First-principles data

| compound | space group | system | functional | average volume per atom [Å3/atom] |
|---|---|---|---|---|
| intermetallic WAl₅ | No. 155 | uniaxially strained by +1.2% along [11̄00] | r²SCAN | 15.2 |